Relaxed structures from a DFT study of the aqueous oxidation of the Si-Si bond of SiF3-SiH2OH (a cluster model of silicon) by HO2⁻; 3 further explicit waters, multistep oxidation

They can include metastable forms and fragments. Learned potentials proposed many of the starting structures.

The reactants' complex (3 F, 10 H, 6 O and 2 Si atoms, charge -1, singlet), relaxed in B3LYP-D4 in a continuum of water:
21
pbc="F F F"
O 0.107 0.502 -1.026
Si -0.469 -0.982 -1.238
Si -1.889 -1.751 0.479
F -2.555 -3.111 -0.134
F -3.222 -0.926 0.862
F -1.284 -2.343 1.855
O -0.947 0.29 1.809
O -0.876 1.552 1.112
O 1.621 -0.019 2.457
O 0.262 2.282 -3.011
O 2.55 0.631 -0.009
H -0.496 1.253 0.217
H 0.582 -2.041 -1.295
H -1.313 -1.136 -2.459
H 1.645 0.618 -0.442
H 1.853 -0.945 2.624
H 0 0.14 2.102
H 0.174 1.612 -2.277
H -0.636 2.617 -3.149
H 2.846 1.552 -0.062
H 2.046 0.204 1.586

The products' complex (3 F, 10 H, 6 O and 2 Si atoms, charge -1, singlet), relaxed in B3LYP-D4 in a continuum of water:
21
pbc="F F F"
O 0.943 1.439 -1.625
Si -0.572 1 -2.078
Si -0.775 -1.7 -0.565
F -0.295 -2.245 -2.113
F -1.251 -1.252 1.025
F -1.983 -2.81 -0.57
O -1.156 -0.193 -1.124
O 1.204 1.889 0.998
O 2.194 -0.561 1.791
O 0.731 -2.089 0.059
O -1.431 1.388 1.748
H 1.08 1.649 -0.655
H -0.469 0.575 -3.492
H -1.525 2.127 -1.942
H 0.266 1.818 1.295
H 1.612 1.049 1.322
H 1.938 -0.781 2.699
H 1.343 -2.443 -0.603
H 1.643 -1.149 1.218
H -1.438 0.453 1.449
H -2.059 1.838 1.163

An intermediate (3 F, 10 H, 6 O and 2 Si atoms, charge -1, singlet), relaxed in B3LYP-D4 in a continuum of water:
21
pbc="F F F"
O 2.102 -0.311 -0.054
Si 1.763 1.325 -0.188
Si -0.503 1.931 -0.457
F -1.303 2.38 -1.827
F 0.05 3.548 -0.251
F -1.534 2.087 0.814
O -0.863 0.225 -0.701
O -2.274 -0.147 -0.799
O 0.658 -1.629 -1.94
O -2.123 -1.629 1.456
O 0.571 -1.462 2.003
H 1.748 -0.875 -0.788
H 2.577 1.915 -1.29
H 2.262 1.907 1.085
H -2.35 -0.7 0.025
H -0.016 -0.975 -1.627
H 0.83 -1.397 -2.865
H -2.559 -1.216 2.217
H -1.155 -1.571 1.656
H 1.142 -1.097 1.288
H 0.978 -2.307 2.243

An intermediate (3 F, 10 H, 6 O and 2 Si atoms, charge -1, singlet), relaxed in B3LYP-D4 in a continuum of water:
21
pbc="F F F"
O -0.093 1.225 -1.906
Si -0.733 -0.263 -1.996
Si -1.871 -0.823 -0.01
F -2.457 -2.294 -0.659
F -3.403 -0.337 0.343
F -1.183 -1.666 1.249
O -1.2 0.655 0.903
O -1.488 1.885 0.188
O 1.261 0.747 1.444
O 1.606 -1.834 1.711
O 2.177 1.477 -0.783
H -0.912 1.784 -0.647
H 0.306 -1.329 -2.194
H -1.673 -0.429 -3.152
H 1.282 1.404 -1.298
H 1.511 -0.222 1.587
H 0.232 0.725 1.25
H 1.851 -2.145 2.597
H 0.657 -2.044 1.619
H 2.422 2.414 -0.797
H 1.708 1.069 0.551

An intermediate (3 F, 10 H, 6 O and 2 Si atoms, charge -1, singlet), relaxed in B3LYP-D4 in a continuum of water:
21
pbc="F F F"
O 1.399 0.574 2.31
Si 2.232 -0.146 1.054
Si 1.433 0.315 -1.105
F 2.192 1.378 -2.115
F 2.45 -0.953 -1.678
F 0.468 1.682 -0.509
O -1.334 0.283 1.865
O -1.709 1.356 0.982
O -1.228 -1.861 0.27
O 0.087 -0.428 -1.756
O -2.434 0.713 -1.684
H 0.419 0.506 2.252
H 3.64 0.313 1.212
H 2.247 -1.626 1.261
H -2.442 0.847 -0.714
H -0.673 -2.542 0.68
H -1.35 -0.53 1.275
H -0.705 -1.527 -0.493
H -0.758 0.083 -1.771
H -0.864 1.565 0.508
H -3.071 0 -1.845
